DFT results

| compound | symmetry | functional | result |
|---|---|---|---|
| AsCLa4 | C2/c | r2SCAN | unscreened plasma frequency 1.81 eV; Fermi velocity vF (rms) 2.20 ×10⁵ m/s; figure of merit ρ0λ 35.3 ×10⁻¹⁶ Ω m²; ħω_p,min 1.43 eV; largest principal value of ωp 2.06 eV; product of resistivity and electron mean free path along the most favourable axis 28.2 ×10⁻¹⁶ Ω m² |
| Ag2F8Fe | P-3m1 | r2SCAN+U | unscreened plasma frequency 1.36 eV; Fermi velocity vF (rms) 2.64 ×10⁵ m/s; figure of merit ρ0λ 71.4 ×10⁻¹⁶ Ω m²; ħω_p,min 0.39 eV; largest principal value of ωp 1.64 eV; product of resistivity and electron mean free path along the most favourable axis 49.0 ×10⁻¹⁶ Ω m² |
| As4CaY2Zr | P2/m | r2SCAN | unscreened plasma frequency 1.99 eV; Fermi velocity vF (rms) 5.40 ×10⁵ m/s; figure of merit ρ0λ 70.2 ×10⁻¹⁶ Ω m²; ħω_p,min 1.92 eV; largest principal value of ωp 2.04 eV; product of resistivity and electron mean free path along the most favourable axis 67.3 ×10⁻¹⁶ Ω m² |
| Ni5SbTe2 | I4/mmm | r2SCAN+rVV10 | unscreened plasma frequency 3.81 eV; Fermi velocity vF (rms) 3.94 ×10⁵ m/s; figure of merit ρ0λ 13.8 ×10⁻¹⁶ Ω m²; ħω_p,min 1.56 eV; largest principal value of ωp 4.53 eV; product of resistivity and electron mean free path along the most favourable axis 9.80 ×10⁻¹⁶ Ω m² |
| InPt9Sn2 | P4/mmm | r2SCAN | unscreened plasma frequency 2.51 eV; Fermi velocity vF (rms) 3.07 ×10⁵ m/s; figure of merit ρ0λ 26.0 ×10⁻¹⁶ Ω m²; ħω_p,min 2.49 eV; largest principal value of ωp 2.56 eV; product of resistivity and electron mean free path along the most favourable axis 25.9 ×10⁻¹⁶ Ω m² |
| ZrNb3B4 | Pmm2 | r2SCAN | unscreened plasma frequency 3.60 eV; Fermi velocity vF (rms) 4.92 ×10⁵ m/s; figure of merit ρ0λ 19.9 ×10⁻¹⁶ Ω m²; ħω_p,min 2.80 eV; largest principal value of ωp 4.46 eV; product of resistivity and electron mean free path along the most favourable axis 13.7 ×10⁻¹⁶ Ω m² |
| AmCsLiO3 | Cmcm | r2SCAN | unscreened plasma frequency 1.98 eV; Fermi velocity vF (rms) 2.89 ×10⁵ m/s; figure of merit ρ0λ 43.2 ×10⁻¹⁶ Ω m²; ħω_p,min 0.15 eV; largest principal value of ωp 2.88 eV; product of resistivity and electron mean free path along the most favourable axis 21.7 ×10⁻¹⁶ Ω m² |
| Co5Ni5Pt2 | C2/m | r2SCAN | unscreened plasma frequency 5.54 eV; Fermi velocity vF (rms) 4.68 ×10⁵ m/s; figure of merit ρ0λ 9.77 ×10⁻¹⁶ Ω m²; ħω_p,min 5.26 eV; largest principal value of ωp 5.88 eV; product of resistivity and electron mean free path along the most favourable axis 8.76 ×10⁻¹⁶ Ω m² |
| AuCuGa | I4mm | r2SCAN | unscreened plasma frequency 8.07 eV; Fermi velocity vF (rms) 12.1 ×10⁵ m/s; figure of merit ρ0λ 9.32 ×10⁻¹⁶ Ω m²; ħω_p,min 7.76 eV; largest principal value of ωp 8.22 eV; product of resistivity and electron mean free path along the most favourable axis 9.01 ×10⁻¹⁶ Ω m² |
| AuInY | P63/mmc | r2SCAN | unscreened plasma frequency 5.64 eV; Fermi velocity vF (rms) 7.96 ×10⁵ m/s; figure of merit ρ0λ 12.7 ×10⁻¹⁶ Ω m²; ħω_p,min 5.03 eV; largest principal value of ωp 6.71 eV; product of resistivity and electron mean free path along the most favourable axis 9.15 ×10⁻¹⁶ Ω m² |
| InRu2Ti | P4/mmm | r2SCAN | unscreened plasma frequency 4.29 eV; Fermi velocity vF (rms) 3.65 ×10⁵ m/s; figure of merit ρ0λ 12.1 ×10⁻¹⁶ Ω m²; ħω_p,min 2.69 eV; largest principal value of ωp 4.90 eV; product of resistivity and electron mean free path along the most favourable axis 9.85 ×10⁻¹⁶ Ω m² |
| GaHfIrSc | P4mm | r2SCAN | unscreened plasma frequency 4.35 eV; Fermi velocity vF (rms) 5.19 ×10⁵ m/s; figure of merit ρ0λ 14.0 ×10⁻¹⁶ Ω m²; ħω_p,min 3.99 eV; largest principal value of ωp 4.52 eV; product of resistivity and electron mean free path along the most favourable axis 13.1 ×10⁻¹⁶ Ω m² |
| RhS10Ti5 | P-1 | r2SCAN | unscreened plasma frequency 1.99 eV; Fermi velocity vF (rms) 2.95 ×10⁵ m/s; figure of merit ρ0λ 38.9 ×10⁻¹⁶ Ω m²; ħω_p,min 1.66 eV; largest principal value of ωp 2.32 eV; product of resistivity and electron mean free path along the most favourable axis 29.8 ×10⁻¹⁶ Ω m² |
| Ta2NiTe7 | C2/m | r2SCAN+rVV10 | unscreened plasma frequency 1.23 eV; Fermi velocity vF (rms) 3.31 ×10⁵ m/s; figure of merit ρ0λ 116 ×10⁻¹⁶ Ω m²; ħω_p,min 0.43 eV; largest principal value of ωp 1.90 eV; product of resistivity and electron mean free path along the most favourable axis 50.3 ×10⁻¹⁶ Ω m² |
| NbS | Cm | r2SCAN | unscreened plasma frequency 1.19 eV; Fermi velocity vF (rms) 2.39 ×10⁵ m/s; figure of merit ρ0λ 91.1 ×10⁻¹⁶ Ω m²; ħω_p,min 0.94 eV; largest principal value of ωp 1.46 eV; product of resistivity and electron mean free path along the most favourable axis 64.0 ×10⁻¹⁶ Ω m² |
| As4Hf2Ni2Pd2Ti | Pm | r2SCAN | unscreened plasma frequency 0.83 eV; Fermi velocity vF (rms) 1.78 ×10⁵ m/s; figure of merit ρ0λ 141 ×10⁻¹⁶ Ω m²; ħω_p,min 0.40 eV; largest principal value of ωp 1.10 eV; product of resistivity and electron mean free path along the most favourable axis 76.6 ×10⁻¹⁶ Ω m² |
| AlB8NbTi2 | P6/mmm | r2SCAN | unscreened plasma frequency 4.05 eV; Fermi velocity vF (rms) 4.88 ×10⁵ m/s; figure of merit ρ0λ 16.6 ×10⁻¹⁶ Ω m²; ħω_p,min 3.61 eV; largest principal value of ωp 4.25 eV; product of resistivity and electron mean free path along the most favourable axis 13.9 ×10⁻¹⁶ Ω m² |
| AgCs2MnSe4 | Fddd | r2SCAN+rVV10 | unscreened plasma frequency 0.47 eV; Fermi velocity vF (rms) 1.79 ×10⁵ m/s; figure of merit ρ0λ 427 ×10⁻¹⁶ Ω m²; ħω_p,min 0.31 eV; largest principal value of ωp 0.62 eV; product of resistivity and electron mean free path along the most favourable axis 264 ×10⁻¹⁶ Ω m² |
| AlHf4Sn | I422 | r2SCAN | unscreened plasma frequency 3.32 eV; Fermi velocity vF (rms) 3.93 ×10⁵ m/s; figure of merit ρ0λ 18.5 ×10⁻¹⁶ Ω m²; ħω_p,min 2.77 eV; largest principal value of ωp 4.22 eV; product of resistivity and electron mean free path along the most favourable axis 11.5 ×10⁻¹⁶ Ω m² |
| Au8Bi3Ca | R3m | r2SCAN | unscreened plasma frequency 2.53 eV; Fermi velocity vF (rms) 4.70 ×10⁵ m/s; figure of merit ρ0λ 38.0 ×10⁻¹⁶ Ω m²; ħω_p,min 2.45 eV; largest principal value of ωp 2.69 eV; product of resistivity and electron mean free path along the most favourable axis 37.3 ×10⁻¹⁶ Ω m² |
| CaGa4Mg | P-6m2 | r2SCAN | unscreened plasma frequency 3.54 eV; Fermi velocity vF (rms) 6.93 ×10⁵ m/s; figure of merit ρ0λ 28.4 ×10⁻¹⁶ Ω m²; ħω_p,min 2.67 eV; largest principal value of ωp 3.90 eV; product of resistivity and electron mean free path along the most favourable axis 23.3 ×10⁻¹⁶ Ω m² |
| FeGaMnNb | F-43m | r2SCAN | unscreened plasma frequency 2.86 eV; Fermi velocity vF (rms) 3.96 ×10⁵ m/s; figure of merit ρ0λ 27.2 ×10⁻¹⁶ Ω m²; spin polarization of the current 90 % |
| GeLaMn2P | I4mm | r2SCAN | unscreened plasma frequency 1.94 eV; Fermi velocity vF (rms) 2.62 ×10⁵ m/s; figure of merit ρ0λ 36.5 ×10⁻¹⁶ Ω m²; ħω_p,min 1.73 eV; largest principal value of ωp 2.29 eV; product of resistivity and electron mean free path along the most favourable axis 28.3 ×10⁻¹⁶ Ω m² |
| Cl5Cu2Rb2 | Ima2 | r2SCAN+U+rVV10 | unscreened plasma frequency 1.61 eV; Fermi velocity vF (rms) 3.15 ×10⁵ m/s; figure of merit ρ0λ 88.3 ×10⁻¹⁶ Ω m²; ħω_p,min 0.11 eV; largest principal value of ωp 1.97 eV; product of resistivity and electron mean free path along the most favourable axis 47.5 ×10⁻¹⁶ Ω m² |